| compound | space group | system | functional | remark | result |
|---|---|---|---|---|---|
| PtEuGe | No. 198 | (001) face, film thickness 9.7 Å | GGA-PBEsol | - | density of states within about 0.2 eV of the Fermi level 2.213 states/eV per atom; spin polarisation near the Fermi level 79.36 %; largest spin moment on one atom 6.799 μB |
| TeSe | No. 19 | (010) face, film thickness 9.9 Å | r²SCAN | doubtful: it includes the strain energy of another functional's geometry | surface energy 0.18 J/m2 |
| Ga$_{3}$InPAs$_{3}$ | No. 156 | - | HSE06 | - | calculated widest gap near the Fermi level 0.834 eV; calculated gap between filled and empty levels 0.834 eV |
| Tl2PdHg2Cl8 | C2/m | Cd substituting for Tl, 1 in 4 | PBEsol+DMFT | - | largest lasting moment of a d shell in the paramagnet 0.668 μB; largest instantaneous moment of a d shell 0.870 μB |
| Co$_{4}$LaCaGe$_{4}$ | No. 123 | substitutional Zr impurity at the La site, substituted fraction x = 1/4 | GGA-PBEsol | - | density of states within about 0.4 eV of the Fermi level 0.702 states/eV per atom |
| rock-salt PbTe | No. 225 | substitutional Ta impurity at the Pb site, substituted fraction x = 1/16 | MACE-MPA-0 (machine-learned potential) | - | substitution energy 2.04 eV |
| MoNbS$_{2}$Se$_{2}$ | No. 2 | neutral vacant Nb site, 24-atom host supercell | GFN1-xTB (tight binding) | doubtful: the average over energy may be far from the value at the Fermi level itself, and can even change the other way | density of states within about 0.4 eV of the Fermi level 0.585 states/eV per atom |
| Al$_{3}$PtMg$_{3}$Ge$_{2}$ | No. 189 | (10-10) face, film thickness 5.8 Å | GGA-PBEsol | - | calculated band gap 0.00 eV |
| Sn$_{2}$NbS$_{6}$ | - | neutral vacant Nb site in a sheet, relative to the pure elements, supercell of 36 atoms | r²SCAN+D3(BJ)-ATM | - | defect formation energy 7.33 eV |
| cubic PdSe$_{2}$ | - | - | GGA-PBEsol | - | density of states within about 0.4 eV of the Fermi level 0.575 states/eV per atom |
| VW2MoSi8 | P4/mmm | - | r²SCAN | - | density of states within about 0.4 eV of the Fermi level 0.217 states/eV per atom |
| Nb$_{3}$N$_{2}$ | No. 167 | - | LDA (VWN) | - | density of states within about 0.2 eV of the Fermi level 0.524 states/eV per atom |
| Y3Si | - | (010) film, about 14 Å thick, with La for the outermost Y | GGA-PBEsol | - | work function 2.60 eV |
| ZnCd$_{5}$Se$_{5}$Te | No. 143 | neutral vacant Cd site (site 1 of 3), relative to the pure elements, supercell of 36 atoms | optB88-vdW | doubtful: it includes the strain energy of another functional's geometry | defect formation energy 2.48 eV |
| V2CoNi2Si4 | P3m1 | (11-20) surface, 3.8 Å film | BLYP | - | work function 3.87 eV |
| Zr4N3 | I4/mmm | (100) surface, 6.8 Å film | HSEsol | - | density of states within about 0.2 eV of the Fermi level 0.358 states/eV per atom |
| Nb11W | Immm | neutral Nb vacancy (site 5 of 5), 36-atom cell | GGA-PBEsol | - | density of states within about 0.4 eV of the Fermi level 1.251 states/eV per atom |
| NiIn6 | P4/mmm | Pb substituting for In (site 3 of 3), 1 in 24 | r²SCAN | doubtful: the cells may differ in a second way, such as a distortion that only some of them made, so their differences needn't come from the stated change | lattice constant a 4.441 Å; lattice constant c 8.404 Å; change in volume per atom 1.440 % |
| Ni$_{2}$La$_{3}$Si$_{3}$ | No. 63 | - | MACE-MPA-0 (machine-learned potential) | - | shear modulus (Hill average) 27.62 GPa; Young's modulus (Hill average) 72.10 GPa; Poisson's ratio (Hill average) 0.305; longitudinal speed of sound in a polycrystal 4.113 km/s; transverse speed of sound in a polycrystal 2.177 km/s; elastic Debye temperature 258.4 K |
| Zr5Al2Sb | Fmmm | - | LAK | - | density of states within about 0.4 eV of the Fermi level 1.006 states/eV per atom |
| TaW3S7Se | Pm | neutral S vacancy (site 6 of 7), 24-atom cell, from the pure elements | BEEF-vdW | doubtful: it includes the strain energy of another functional's geometry | defect formation energy 3.12 eV |
| K$_{4}$Tl$_{3}$CsS$_{4}$ | No. 6 | - | r²SCAN | - | mean distance from Cs to its 13 nearest neighbours 3.746 Å; mean distance from Tl to its 13 nearest neighbours 3.698 Å |
| FeNaCs$_{2}$Br$_{6}$ | No. 139 | substitutional Rb impurity at the Cs site, substituted fraction x = 1/6 | r²SCAN | not the ground state | substitution energy 0.26 eV |
| HfCuTlSe$_{3}$ | No. 63 | neutral vacant Tl site, relative to the pure elements, supercell of 36 atoms | GGA-PBEsol | - | defect formation energy 0.79 eV |